Zr3ZnC [Pm-3m], wavelength: 633, thickness: 10
functional: DFT (PBEsol)
least plasma energy over polarisations: 3.83 eV
ratio of the second-greatest to the greatest of the three principal plasma energies: 1
reflectance at 633 nm: 50 %
plasmonic quality −ε1/ε2 at 633 nm: 0.00
lightness L*: 77
redness a*: -2